Calculated properties

Q: What does r2SCAN with semicore states give for an O atom (bonded to 2 In, 1 Ga and 1 Zn at 1.86 to 2.40 Å) in a-InGaZnO₄ at a low density of 5.53 g/cm³ (non-defective cell, melt-quench realization 4) (remark: such values missed their lab check; a learned potential made the glass; the sign means little, as η is near 1)?
A: The NQCC C_Q for ¹⁷O is -1.78 MHz.